Simulation summary

lithium scandium oxide (LiScO₂) [I4₁/amd, no. 141] / r2SCAN / magnetization M 0.0 μB/atom
Mg13Se7S6 [R-3m] / r2SCAN / magnetization M 0.0 μB/atom
Al₂PS [P4/mmm, no. 123] / r2SCAN / magnetization M 0.0 μB/atom
CsAg3Hg2SnAs4Se12 [C2] / r2SCAN+rVV10 / magnetization M 0.0 μB/atom